| compound | symmetry | system | theory | remark | result | expt. |
|---|---|---|---|---|---|---|
| AsSb3Te6 | P21/m, monoclinic | sodium at an interstitial site | a hydrogen-like model (on r²SCAN+rVV10's band mass) | a hydrogen-like estimate | defect's donor level, below the conduction-band bottom 0.00 eV; defect's deepest level, from the nearer band edge 0.00 eV | - |
| GeMn2SiY | I4mm, tetragonal | - | r2SCAN | - | volume 17.4 Å³/atom | - |
| GaTb2Te | Cmcm, orthorhombic | - | r2SCAN | - | energy of the cheapest swap of two unlike atoms 0.85 eV | - |
| Na3InS3 | C2/c | - | r2SCAN | - | binding energy of a hydrogen-like donor 71.8 meV; orbital radius of a hydrogen-like donor 11.4 Å; static permittivity that screens a point charge 9.3 | - |
| In2S3Si | P-1, triclinic | - | r²SCAN+rVV10 | - | depth of the self-trapped hole's level 0.65 eV; hole self-trapping energy 0.13 eV | - |
| alpha'-Sr2SiO4 | Pnma | - | HSE06 | - | calculated least direct gap 6.34 eV | - |
| 2H-tungsten(IV) sulfide | - | - | r²SCAN+rVV10 | - | density 7.58 g/cm³; energy above competing phases -916 meV/atom; cohesive energy 5.77 eV/atom | density = 7.6 g/cm³ (hexagonal, 298 K), cohesive energy = 5.78 eV per atom |
| LiO8Sb3 | P21/c, monoclinic | (111) face | r2SCAN | - | surface energy 1.37 J/m2 | - |
| ZnInAsTe | R3m | (11-20) surface, atoms: as cut | HSE06, as a correction to r²SCAN+rVV10 | - | ionisation energy by HSE06 5.05 eV; electron affinity by HSE06 3.91 eV | - |
| HfSc2Se4 | Cmmm, orthorhombic | - | PBEsol | - | volume 21.5 Å³/atom | - |
| SrIr3B2 | P6/mmm | - | r2SCAN | - | formation energy -0.57 eV/atom | - |
| SrCuGe3 | I4mm | - | r2SCAN | - | volume 19.9 Å³/atom | - |
| CHf5Sb3 | P63/mcm, hexagonal | (11-20) face | r2SCAN | - | surface energy 1.08 J/m2 | - |
| OsPtSc2 | Fm-3m, cubic | (311) face | r2SCAN | - | work function 3.48 eV | - |
| Ag2CdSnTe4 | I-42m | - | r²SCAN+rVV10 | - | formation energy -0.22 eV/atom | - |
| Bi2Hf | P-3m1, trigonal | (0001) face | r²SCAN+D4 | - | surface energy 0.15 J/m2 | - |
| thortveitite-type zinc pyrovanadate | - | vanadium-site germanium | the study of a defect (r²SCAN, against HSE06's band edges, with one trapped carrier's self-interaction removed) | - | defect's formation energy in mid-gap, under the growth that favours it 0.80 eV; defect's formation energy in mid-gap on its cheapest site, under the growth that favours it 0.80 eV | - |
| AlTcZr2 | Fm-3m, cubic | - | r2SCAN | - | bulk modulus 147 GPa | - |
| Ga3LaMgO7 | Cmm2, orthorhombic | - | DD-r²SCANH with spin-orbit coupling | - | calculated band gap 6.09 eV | - |
| Al4CoCu3 | P4/mmm, tetragonal | (103) face | r2SCAN | - | surface energy 1.48 J/m2 | - |
| Al2WO6 | P42/mnm | - | r²SCAN+rVV10 | - | shear modulus 144 GPa; Young's modulus 362 GPa | - |
| Ca2HgSe5Zn2 | I-4m2, tetragonal | - | DD-r²SCANH with spin-orbit coupling | - | excess of the least direct gap over the band gap by DD-r2SCANH 0.00 eV | - |
| MnN (manganese mononitride) | R3m, rhombohedral | (11-20) face, slab: large | the study of adsorption in HSE06+D4 (starting from r²SCAN's structures) | - | adsorption energy of H by HSE06+D4 -1.35 eV | - |
| Al2HoSi2 | P-3m1, trigonal | - | r2SCAN | - | density 4.63 g/cm³; energy above competing phases -5 meV/atom; states at Fermi level 0.30 per eV per atom | - |
| Ag2GeMgO4 | I-4, tetragonal | - | the study of doping limits (r²SCAN, against HSE06's band edges) | - | n-type doping limit below the conduction-band bottom -0.13 eV; p-type doping limit above the valence-band top 0.68 eV | - |
| AgCa2Pd2 | Immm, orthorhombic | - | r2SCAN | - | shear modulus 24 GPa; Young's modulus 65 GPa | - |
| CaNiSr | P21/m, monoclinic | - | r²SCAN+rVV10 | - | largest atomic moment 0.21 μB; magnetisation 0.00 T; size of the spin polarisation at Fermi level 0.00 %; lead of parallel spins over the best other order -6 meV per magnetic atom | - |
| AlB3CaO7 | Cmme, orthorhombic | - | r2SCAN | - | energy of a vacancy of O in a face 6.58 eV | - |
| Ba6Mo3O18Se | R3, rhombohedral | - | HSE06 | - | volume 14.8 Å³/atom | - |
| Ge2Hf3 | P4/mbm, tetragonal | (301) face | PBEsol | - | surface energy 2.16 J/m2 | - |
| Ga3Ti2Zr3 | P63/mcm, hexagonal | (10-12) face | r2SCAN | - | surface energy 1.91 J/m2 | - |
| Pd2SiY | Pnma, orthorhombic | (201) face | r2SCAN | - | work function 3.88 eV | - |